Q: What does r2SCAN+U give for MnOF₂ (P2₁/c)?
A: The hole effective mass at 13 degrees from the crystallographic a direction is 6.2 m0, the hole effective mass along the b axis is 14 m0 and the hole eff. mass (13° from ab-plane normal) is 19 m0.

Q: What does r2SCAN give for Na₂UPuN₄ (P2/m)?
A: The mh at 17° to [001] is 2.4 m0, the hole effective mass along the b axis is 3.6 m0 and the valence-band hole effective mass at an angle of 17° to the reciprocal axis a* is 6.9 m0.

Task: estimate the r2SCAN+rVV10 result for Ba₁₀Bi₃Sb₃ (P6̄2m).
Answer: hole effective mass mh* in the (001) plane 1.9 m0 and hole effective mass along the c axis 11 m0

Task: estimate the r2SCAN result for Na₂V₃SeS₆ (Amm2).
Answer: hole mass along the a-axis 2.3 m0, hole effective mass along the c axis 3.2 m0 and hole effective mass along the b axis 4.4 m0

Q: What does r2SCAN+U give for 3R-silver chromite?
A: The effective mass of holes is 4.2 m0 and the effective density of states in the valence band at room temperature is 1.4e+21 cm^-3.

Task: estimate the r2SCAN result for Ca₂NbO₄ (Pbam).
Answer: hole mass along the a-axis 3.1 m0

Task: estimate the r2SCAN result for Ag₂CdF₆ (P1̄).
Answer: hole mass along the a-axis 3.2 m0 and mh at 18° to [001] 30 m0

Q: What does r2SCAN+U+rVV10 give for Fr₂CoCl₅ (I4mm)?
A: The hole effective mass mh* in the (001) plane is 3.0 m0 and the hole effective mass along the c axis is 1.6 m0.

Task: estimate the r2SCAN+U result for Li3Co2Fe2O8 (P-1).
Answer: hole mass 21° off [011̄] 1.8 m0 and hole mass 9° off [101̄] 4.0 m0

Q: What does r2SCAN give for lithium iridate (Li₂IrO₃) (P1̄)?
A: The hole mass 14° off [11̄0] is 1.9 m0, the hole eff. mass (21° from ab-plane normal) is 4.2 m0 and the hole mass 12° off [111] is 10 m0.

Task: estimate the r2SCAN+rVV10 result for GeNbSe4 (P21).
Answer: hole mass 3° off [101̄] 3.9 m0, hole mass 9° off [101] 5.2 m0 and hole effective mass along the b axis 5.5 m0

Task: estimate the r2SCAN+rVV10 result for Ba₃Sr₂As₃ (P6₃/mcm).
Answer: hole effective mass mh* in the (001) plane 1.4 m0 and hole effective mass along the c axis 2.8 m0

Task: estimate the r2SCAN+rVV10 result for RbAgOsCl₆ (P1).
Answer: hole mass along the a-axis 2.7 m0 and effective mass of holes at 4° to the ac-plane normal 35 m0

Q: What does r2SCAN+U give for AcNiIrO₆ (P312)?
A: The effective mass of holes is 7.8 m0, the valence-band density-of-states effective mass is 9.0 m0 and the effective density of states in the valence band at room temperature is 6.8e+20 cm^-3.

Q: What does r2SCAN give for Fr₃BiF₇ (Cm)?
A: The hole mass along the a-axis is 3.9 m0 and the hole effective mass along the b axis is 17 m0.

Q: What does r2SCAN+U give for MgCoFeO4 (P4122)?
A: The hole effective mass mh* in the (001) plane is 9.9 m0 and the hole effective mass along the c axis is 5.2 m0.

Task: estimate the r2SCAN+rVV10 result for Cs₈Br₄Cl₃ (C2/m).
Answer: effective hole mass along the ab-plane normal 2.4 m0, hole effective mass along the b axis 2.6 m0 and hole mass along the a-axis 2.6 m0

Task: estimate the r2SCAN result for NiSnOS (P-1).
Answer: hole mass 26° off [110] 0.55 m0, hole mass 10° off [11̄1̄] 0.99 m0 and hole mass 16° off [011̄] 3.8 m0

Task: estimate the r2SCAN+U result for Ti₂TaO₆ (P4₂nm).
Answer: effective mass of holes 5.7 m0, valence-band density-of-states effective mass 12 m0 and effective density of states in the valence band at room temperature 1.1e+21 cm^-3

Q: What does r2SCAN+rVV10 give for RbTlOsCl6 (C2)?
A: The mh at 2° to [001] is 4.1 m0.

Task: estimate the r2SCAN result for KCu₂(SO₄)₂(OH)₂ (C2/m).
Answer: hole effective mass at 7 degrees from the crystallographic a direction 3.1 m0, hole effective mass along the b axis 3.6 m0 and hole eff. mass (7° from ab-plane normal) 19 m0

Q: What does r2SCAN+rVV10 give for Ca₅BiP₂ (I4/mcm)?
A: The hole effective mass mh* in the (001) plane is 2.4 m0 and the hole effective mass along the c axis is 0.84 m0.

Task: estimate the r2SCAN+rVV10 result for Rb₂Hg₃UBr₆ (C2/m).
Answer: hole mass 6° off [101̄] 2.2 m0, hole mass 15° off [101] 3.5 m0 and hole effective mass along the b axis 7.4 m0

Q: What does r2SCAN give for Li₃PbMnO₆ (P1)?
A: The hole mass 17° off [11̄1̄] is 3.4 m0, the hole mass 14° off [11̄1] is 6.2 m0 and the hole mass 15° off [111̄] is 13 m0.